DFT results

At the HSE06 level, Ba2LuPO6 in Fm-3m, cubic (-0.8% equibiaxial strain in (001)) (remark: without LO-TO splitting) shows a highest optical phonon frequency at Γ of 792 cm-1.
According to PBEsol, In4AlP4As in Imm2, orthorhombic (+1.5% equibiaxial strain in (010)) (remark: without LO-TO splitting) has a highest optical phonon frequency at Γ of 379 cm-1.
According to HSE06, CsAgO2 in Pmmm, orthorhombic (remark: without LO-TO splitting) has a highest optical phonon frequency at Γ of 568 cm-1.
According to PBEsol, Mo2N in I4_1/amd, tetragonal (remark: without LO-TO splitting) has a highest optical phonon frequency at Γ of 642 cm-1.
According to HSE06, Fr2LaInI6 in Fm-3m, cubic (remark: without LO-TO splitting) has a highest optical phonon frequency at Γ of 129 cm-1.
According to PBEsol, Ti2CuSn in P4/mmm (remark: without LO-TO splitting) has a highest optical phonon frequency at Γ of 305 cm-1.
According to PET-OMat-S (machine-learned potential), BaAuPb3 in I4mm, tetragonal (at the lattice parameters of BaAuIn3) (remark: without LO-TO splitting) has a highest optical phonon frequency at Γ of 150 cm-1.
According to HSE06, SrZnInAl2 in Imm2 (remark: without LO-TO splitting) has a highest optical phonon frequency at Γ of 319 cm-1.
According to r²SCAN, SrCu2SiS4 in I-42m, tetragonal (+3.6% equibiaxial strain in (001)) (remark: without LO-TO splitting) has a highest optical phonon frequency at Γ of 507 cm-1.
At the HSE06 level, FrPtF6 in R-3m (+2% biaxial strain in the (0001) plane, other dimensions held) (remark: without LO-TO splitting) shows a highest optical phonon frequency at Γ of 647 cm-1.
According to rVV10, PtPdTe3S in P3m1, trigonal (remark: without LO-TO splitting) has a highest optical phonon frequency at Γ of 227 cm-1.
According to PBEsol, LaAu2Zn3 in P6/mmm, hexagonal (remark: without LO-TO splitting) has a highest optical phonon frequency at Γ of 202 cm-1.
At the PET-OMat-S (machine-learned potential) level, In6AlP4As3 in R3m, rhombohedral (remark: without LO-TO splitting) shows a highest optical phonon frequency at Γ of 345 cm-1.
At the r²SCAN level, Cu2CdI4 in P-42m (remark: without LO-TO splitting) shows a highest optical phonon frequency at Γ of 144 cm-1.
At the PBEsol level, LaPdBi2 in P4/nmm, tetragonal (remark: without LO-TO splitting) shows a highest optical phonon frequency at Γ of 138 cm-1.
According to PBEsol, SrAuGe3 in I4mm, tetragonal (remark: without LO-TO splitting) has a highest optical phonon frequency at Γ of 220 cm-1.
At the r2SCAN+D3(BJ) level, Mg2Al2Te4Se in P-3m1, trigonal (remark: without LO-TO splitting) shows a highest optical phonon frequency at Γ of 418 cm-1.
According to r²SCAN, Be2CdHgTe4 in I-4, tetragonal (remark: without LO-TO splitting) has a highest optical phonon frequency at Γ of 446 cm-1.
According to r²SCAN, AgCuAl2O4 in P-6m2, hexagonal (-3.6% equibiaxial strain in (0001)) (remark: without LO-TO splitting) has a highest optical phonon frequency at Γ of 882 cm-1.
According to PET-OMat-S (machine-learned potential), CoPt3Si8 in Cmmm, orthorhombic (remark: without LO-TO splitting) has a highest optical phonon frequency at Γ of 392 cm-1.
At the r²SCAN level, InGaNBi in Pmn21 (remark: without LO-TO splitting) shows a highest optical phonon frequency at Γ of 537 cm-1.
At the LDA level, Sn2As2Te5 in P-3m1, trigonal (-1% equibiaxial strain in (0001)) (remark: without LO-TO splitting) shows a highest optical phonon frequency at Γ of 187 cm-1.
At the PBEsol level, Rb2MnCl4Br2 in I4/mmm, tetragonal (remark: without LO-TO splitting) shows a highest optical phonon frequency at Γ of 342 cm-1.
At the PBEsol level, thortveitite-type In2Ge2O7 ([100], [010] shear strain component = +2.4%) (remark: without LO-TO splitting) shows a highest optical phonon frequency at Γ of 979 cm-1.
According to HSEsol, PbSnS3 in C2/m, monoclinic (at the lattice parameters of BaSnS3) (remark: without LO-TO splitting) has a highest optical phonon frequency at Γ of 369 cm-1.
According to PBEsol, Ga2PAs in C2/m, monoclinic (remark: without LO-TO splitting) has a highest optical phonon frequency at Γ of 446 cm-1.
At the CHGNet 0.3.0 (machine-learned potential) level, Hf3ZrTi2Au3Cu3 in Cmm2, orthorhombic (+2.4% [001] uniaxial strain) (remark: without LO-TO splitting) shows a highest optical phonon frequency at Γ of 174 cm-1.
According to r²SCAN, KNaPb2Br6 in R3 (+0.8% uniaxial strain along [1-100]) (remark: without LO-TO splitting) has a highest optical phonon frequency at Γ of 145 cm-1.
According to PBEsol, TaNb3V2C3 in P3m1, trigonal (remark: without LO-TO splitting) has a highest optical phonon frequency at Γ of 672 cm-1.
According to r²SCAN, NiSn in Pmmn, orthorhombic (remark: without LO-TO splitting) has a highest optical phonon frequency at Γ of 235 cm-1.
According to PET-OMAD-S (machine-learned potential), HgZnSn2P4 in I-4, tetragonal (remark: without LO-TO splitting) has a highest optical phonon frequency at Γ of 344 cm-1.
At the PBEsol level, Nb4AsP3 in Pmm2, orthorhombic (remark: without LO-TO splitting) shows a highest optical phonon frequency at Γ of 386 cm-1.